transition-state theory with Eckart tunneling on PBE0-D3(BJ)//ωB97X-D3(BJ) gives the exchange reaction TaH₂F₃(g) + SiH₄(g) → TaH₃F₂(g) + SiH₃F(g) (remark: not checked against measurements) a log₁₀[k∞(100 °C)/(cm³ molec⁻¹ s⁻¹)] of -21.5, a log₁₀[k∞(200 °C)/(cm³ molec⁻¹ s⁻¹)] of -19.8, a log₁₀[k∞(300 °C)/(cm³ molec⁻¹ s⁻¹)] of -18.6 and a log₁₀[k∞(400 °C)/(cm³ molec⁻¹ s⁻¹)] of -17.7.

HSE predicts that the V_N-Hf_Al complex in AlN (total spin moment of 1 μB in the +3 charge state and 0 μB in the +2 charge state) (remark: the pair isn't bound at some charges; such barriers missed their lab check, and real ones can be far lower) has a ΔEb for hole capture, q = +2 (classical, from potential energy curves along the configuration coordinate) of 0.08 eV and a Marcus-theory energy barrier to hole capture, initial charge +2 of 0.08 eV.

RPBE on r²SCAN+rVV10 geometries predicts that (001)-oriented polar orthorhombic ZrO₂ (space group Pca2_1) between short-circuited (110)-oriented tungsten electrodes (8 cation planes thick, bcc W strained to fit the film, abrupt single-domain model, polarization counted from cubic fluorite, with 1/2 O added and 1/2 H added for each outermost cation at its top interface, polarized away from the top interface) (remark: the same calculation in HSE06 missed its lab check) has an electron SBH at the interface on the tail side of the polarization vector of 1.22 eV, a φBn at the interface where P points from the film into the electrode of 1.68 eV, a φBp at the interface where P points from the electrode into the film of 2.72 eV and an EF − EV at the interface that the polarisation points towards of 2.26 eV.

rev-vdW-DF2 predicts that Al(CH3CH(CH2)CH3)Cp adsorbed on Al-terminated NiAl(100) (remark: this method missed its lab check; an adsorbate's ring lies on the surface, and has nearly left its metal; some starts fell apart, so it may be short-lived) has a formation energy E_f with respect to solid aluminum and gaseous CH₄ and H₂ of 5.99 eV.

r²SCAN+rVV10 gives the reaction Ge-O + NH3 → Ge-NH2 + H-O of one molecule with one Ge-O bond in amorphous GeO2 (at one 1.76 Å bond picked for a low product, with the attacked Ge bonded to 4 O, and the leaving O to 2 Ge at an angle of 142° to the bond) (remark: barely checked against measurements; a learned potential made the glass; probably about 0.2 eV too low, to judge by coupled cluster on molecules) a transition-state energy relative to the gas-phase molecule and pristine glass of -0.10 eV and an activation energy relative to the molecule's lowest-energy state next to the bond of 0.59 eV.

optB86b-vdW on r²SCAN geometries predicts that vacancy-mediated migration of Si in RhAl (space group Pm-3m) (occupying the Al lattice site, associated with a missing Al atom) (remark: not checked against measurements; activation energies built on it missed their lab check) has an activation energy for migration in three dimensions of 2.08 eV and a highest transition-state energy among the impurity hops, referenced to the ground-state impurity–vacancy complex of 1.59 eV.

r²SCAN gives a Ga atom (bonded to 4 O; to 5 O without the defect; 2.02 Å from the defect) at an O vacancy (charge 0; the missing O was bonded to 1 In and 2 Ga; nearest metals Ga at 1.3 Å, In at 1.9 Å, Ga at 2.0 Å, Zn at 3.3 Å and Ga at 3.4 Å) in amorphous In-Ga-Zn oxide (In:Ga:Zn = 1:4:1) (remark: such values missed their lab check; a learned potential made the glass) a ⁷¹Ga quadrupolar coupling constant C_Q of -22.2 MHz and an asymmetry parameter η of the electric field gradient tensor of 0.81.

ωB97M-V/SMD//B3LYP-D4 gives the aqueous cleavage of the Si-O bond of Si(OH)3-OSiH3 (a cluster model of SiO2) by H3PO4 (2 further explicit waters, etchant at 1 mol/L, associative path) (remark: this method missed its lab check) a ΔG(separated reactants → reactant complex) at 25 °C of 16.2 kJ mol⁻¹, a ΔG(INT1, adduct) at 25 °C relative to separated reactants of 37.2 kJ mol⁻¹, a Gibbs energy ΔG of transition state 2 (transfer of hydrogen) relative to the infinitely separated reactants at 25 °C of 64.4 kJ mol⁻¹, a relative Gibbs energy of TS3 (Si-O scission, 25 °C, separated reactants = 0) of 59.0 kJ mol⁻¹ and a relative free energy of the product complex (PC) at 25 °C, with the sum of the isolated reactants set to zero of 22.0 kJ mol⁻¹.

PBEsol ΔSCF on r²SCAN+rVV10 geometries predicts that a C atom (in C2H5; bonded to 3 H and C) of the adsorbed product of the step ZnEt2 → ZnEt* + Et* on bare Ni(111) (coverage 1.20 per nm²) (remark: its lab check passed, but had no case like this; the product may have lower forms) has a binding energy of the C 1s photoemission line (zero at the Fermi level, calibrated using one measured line) of 284.23 eV.

r²SCAN predicts that a Pdᵢ center in Ta (space group Im-3m) (remark: not checked against measurements) has a dissolution energy of Pd, referenced to bulk Pd of 3.26 eV.

HSE06 ΔSCF on r²SCAN+rVV10 geometries predicts that a C atom (in C2H6N; bonded to 3 H and N; one of 2 alike) of the adsorbed product of the step Ti(NMe2)4 → Ti(NMe2)3* + NMe2* on adsorbate-free Ge(100) with buckled Ge-Ge dimers in a p(2×2) arrangement (surface coverage 0.78 nm⁻²) (remark: not checked against measurements; the product may have lower forms) has a core-level C 1s binding-energy shift relative to C bonded to 3 H and N in gaseous Ti(NMe2)4, a mean over 8 such atoms of -0.90 eV.

GGA-PBEsol gives the band of the in-plane vibration of H bonded to three Mo (mixed with the up-and-down vibration of H bonded to three Mo; the lower in wavenumber of 2 such; one mode per cell) at the reacting site before the step Cl* + H* → HCl (earlier: HCl dissociates at a bond to H) on uncovered (110) face of molybdenum (cell area 1.1 nm²) (remark: not checked against measurements) an integrated IR absorption intensity per cell, polarised along the surface normal of 0.5 km/mol.

HSE predicts that a Ptᵢ center in Bi₃SbTe₆ (space group R-3m) (atomically ordered alloy) (remark: this charge state isn't settled) has a nearest-neighbour distance dNN of Pt (neighbour: Te), charge +3 of 2.74 Å, a nearest-neighbour distance dNN of Pt (neighbour: Te), charge +1 of 2.78 Å and a nearest-neighbour distance dNN of Pt (neighbour: Sb), charge 0 of 2.56 Å.

HSE gives Ga on Al's site next to interstitial H in θ-Al2O3 (space group C2/m) (charge 0, spin 1/2, on the Al site with 4 O at a mean 1.77 Å, about C1 symmetry, nucleus: Al with 6 O at 1.82 to 2.02 Å, 4.32 Å from the atom with the most spin) (remark: this charge is never the stable one; the isotropic part lacks core polarization) a smallest-magnitude principal component of A(²⁷Al) of 16.5 MHz, an intermediate-magnitude principal value of the ²⁷Al hyperfine tensor of 16.6 MHz and a largest-magnitude principal value of the ²⁷Al hyperfine tensor of 20.9 MHz.

r²SCAN gives Si on Al's site near the interface of Al2O3 on Si(001) (depth 7.1 Å in a-Al₂O₃ from interface 2, the lower face of Si(001), with 5 O nearest neighbours) (remark: one site in one model; shallow levels aren't counted; includes a wider rearrangement of the stack) a stable charge q for EV ≤ EF ≤ EC of Si of 1 e.

r²SCAN+rVV10 predicts that a 6-atom Sb cluster on Ir(111) (lowest form found, unreacted with the surface) (remark: this method missed its lab check; a larger cell may hold a lower, longer shape; the program warned about an electronic state) has an energy gain per atom on clustering of isolated adatoms (positive if clustering is favorable) of -0.26 eV, a ΔE for detaching one adatom to infinite separation on the surface of -0.73 eV, an E_bind per atom, free-atom reference (positive = stable) of 4.56 eV, a dissociation energy into adsorbed 4-atom and 2-atom clusters of -0.92 eV and a dissociation energy into adsorbed 3-atom and 3-atom clusters of -1.04 eV.

LAK on r²SCAN+rVV10 geometries gives 2H-MoTe₂ (P63/mmc) containing 1.6×10²¹ cm⁻³ substitutional Re_Mo defects (12.5% of Mo sites) (bulk layered crystal, periodic neutral dopants, undoped r2SCAN+rVV10 lattice, site symmetry mm2, no SOC) (remark: not checked against measurements; another form is close in energy, and other methods may prefer it; other states lie between the host-like edges) a computed doping-induced change in the separation of the host-like conduction and valence band edges of -0.020 eV.

r²SCAN molecular dynamics gives the recoil ejection of SiF from the surface of bare p(2×2) buckled-dimer (100) surface of silicon modified by adding 1.7 HF per square nanometer (COM kick to SiF along the outward normal, E_recoil = 8.453 eV, 3 Si-Si bonds to slab, group's Si at depth 1.50 Å from topmost atom, A_cell = 1.18 nm², T = 0 K, one run) a magnetic moment summed over the atomic spheres of the SiF at 8.8 fs of 0.00 μ_B, a magnetic moment summed over the atomic spheres of the SiF at 19.3 fs of 0.00 μ_B, a magnetic moment summed over the atomic spheres of the SiF at 31.3 fs of 0.04 μ_B, a magnetic moment summed over the atomic spheres of the SiF at 44.8 fs of 0.02 μ_B, a magnetic moment summed over the atomic spheres of the SiF at 61.3 fs of 0.00 μ_B and a magnetic moment summed over the atomic spheres of the SiF at 79.3 fs of 0.00 μ_B.

LAK + Boltzmann transport with a constant mean free path predicts that Ta₂NiSe₇ (space group C2/m) (structure optimized with r2SCAN, axes chosen so that c > a > b) (remark: the same calculation in r2SCAN missed its lab check; without dispersion, so weakly bound layers or chains may lie too far apart; its Fermi surface is small, so slight doping could change this greatly; so anisotropic that a polycrystal's value can lie far from the mean) has an effective carrier density derived from the magnitude of the averaged Hall coefficient at 295 K of 0.140 ×10²² cm⁻³ and a μ_Hall/ℓ (T = 295 K, MFP ℓ in nm) of 2.96 cm²/(V s).

GGA-PBEsol gives polar orthorhombic (Pca21) Hf0.5Zr0.5O2 with La on 6.25% of the cation sites and Ta on 6.25% of the cation sites ((001) film at +2% biaxial strain, one quasi-random Hf14Zr14La2Ta2O64 cell, single domain, axis 1 the long one and 3 along the polarization as counted from fluorite) (remark: not checked against measurements) a stress-form piezoelectric constant (e33) of -2.34 C/m², a stress-form piezoelectric constant (e31) of -3.61 C/m², a stress-form piezoelectric constant (e32) of -2.17 C/m², a stress-form piezoelectric constant (e15) of -0.65 C/m² and a stress-form piezoelectric constant (e24) of 0.43 C/m².

rev-vdW-DF2 gives SiBrCl₂* → SiBrCl* + Cl* on the Sc/Si-terminated ScSi(010) surface (lattice constants c < a < b) (remark: not checked against measurements) a surface reaction energy ΔE, each adsorbate in its own cell of -1.24 eV.

LAK on r²SCAN geometries gives an O atom (bonded to 2 Ga and 1 Zn; 3.93 Å from the defect) at an O vacancy (charge 0; the missing O was bonded to 1 Ga and 3 Zn; nearest metals Zn at 1.6 Å, Zn at 1.6 Å, Zn at 1.9 Å, Ga at 2.2 Å and Ga at 3.2 Å) in amorphous Ga-Zn-O with Ga:Zn = 1:1 (remark: such values missed their lab check; a learned potential made the glass; the sign means little, as η is near 1) a C_Q (e²qQ/h) of ¹⁷O of -4.07 MHz.

HSE06-D3(BJ)//r²SCAN+rVV10 predicts that a neutral Ga atom on Si's site in 2×1-reconstructed, hydrogen-passivated silicon (001) surface under −3.0% epitaxial strain (2.22 nm² supercell) (remark: r2SCAN+rVV10 missed its lab check; its electronic state is in doubt) has a segregation energy, ninth to sixth atomic layer, negative values favorable of 0.01 eV and a segregation energy from the ninth atomic layer to the top atomic layer, with that site's H gone to the gas as ½ H2 (negative if favourable) of -0.31 eV.

HSE06-D3(BJ) on r²SCAN+rVV10 geometries predicts that the ZrSSe-on-GaSe heterobilayer in the AbbA CbA stacking, ZrSSe planes Se-Zr-S bottom to top (stacking order: bottom → top, anions: uppercase, in-plane lattices: strained to match) (remark: not checked against measurements) has a dipole potential step (upper vacuum relative to lower vacuum) of 9.9 mV.